Simulation summary

Ca2SmIr (space group Cmcm)
functional: SevenNet-0 (machine-learned potential)
bulk modulus: 29 GPa

Al2OSc6 (space group No. 225)
functional: vdW-DF2
bulk modulus: 76 GPa

Ba2LuO6W (space group No. 123)
functional: MACE-MPA-0 (machine-learned potential)
bulk modulus: 128 GPa

B6NP5 (space group No. 25)
functional: GFN1-xTB (tight binding)
bulk modulus: 183 GPa

CaPb2S3 (space group No. 164)
functional: PBEsol
bulk modulus: 61 GPa

MnCoB2 (space group Pmc21), at 6 GPa
functional: r²SCAN
bulk modulus: 289 GPa

Pt3Ti2CuAl6 (space group Cmmm)
functional: EAM (force field)
remark: doubtful: it relaxed to a cell whose proportions differ from the given one's by over 8%
bulk modulus: 140 GPa

BePSbSn (space group No. 9), on the lattice of BeSnPAs
functional: PET-OMAD-S (machine-learned potential)
bulk modulus: 97 GPa

GaMoPt (space group No. 65)
functional: PBEsol
bulk modulus: 213 GPa

Ag2AuGaLa4 (space group No. 166)
functional: SevenNet-l3i5 (machine-learned potential)
bulk modulus: 52 GPa

SnTa2 (space group No. 139)
functional: PBEsol
bulk modulus: 178 GPa

C2LuNi (space group No. 129)
functional: r²SCAN
bulk modulus: 192 GPa

Ag2Cd3Y2 (space group No. 12)
functional: PET-OMat-S (machine-learned potential)
bulk modulus: 64 GPa

GeO2Sc2 (space group No. 139)
functional: MACE-MPA-0 (machine-learned potential)
bulk modulus: 58 GPa

CdSe4Zn3 (space group No. 115)
functional: PBEsol
bulk modulus: 62 GPa

AsBa2SbZn (space group No. 36)
functional: PET-OMAD-S (machine-learned potential)
bulk modulus: 31 GPa

V5MnNi4 (space group P4/mmm)
functional: MACE-MPA-0 (machine-learned potential)
bulk modulus: 163 GPa

AgSn2Se3 (space group C2/c)
functional: MACE-MPA-0 (machine-learned potential)
bulk modulus: 52 GPa

AgBiSn (space group No. 107)
functional: rVV10
bulk modulus: 50 GPa

SrLu2HfO6 (space group R-3), on the lattice of SrLa2HfO6
functional: r²SCAN
bulk modulus: 86 GPa

C4H5NO4S (space group No. 2)
functional: r²SCAN+rVV10
bulk modulus: 14 GPa

NbTa2Fe3 (space group P4/mmm)
functional: PBEsol
bulk modulus: 233 GPa

Ba2CuFO2 (space group No. 166)
functional: SevenNet-0 (machine-learned potential)
bulk modulus: 45 GPa

O6Ta3W (space group No. 146)
functional: PET-OMAD-S (machine-learned potential)
bulk modulus: 255 GPa

CoGe2RuSi2 (space group No. 166)
functional: SevenNet-l3i5 (machine-learned potential)
bulk modulus: 142 GPa

C5Si2Ti2V (space group No. 156), on the lattice of NbTi2Si2C5
functional: MACE-MPA-0 (machine-learned potential)
bulk modulus: 129 GPa

YRu2Cu3 (space group P6/mmm)
functional: HSE06
bulk modulus: 149 GPa

LuNi2O6Ta (space group No. 146)
functional: CAM-B3LYP
bulk modulus: 182 GPa

Be2P3SbSn2 (space group No. 5)
functional: PBEsol
bulk modulus: 70 GPa

BiLiMgPt (space group No. 216)
functional: PBEsol
bulk modulus: 82 GPa

Nb2Sb4Si4TaW (space group No. 107)
functional: PET-OMat-S (machine-learned potential)
bulk modulus: 131 GPa

Co15Fe4Mn (space group No. 123)
functional: MEAM (force field)
bulk modulus: 207 GPa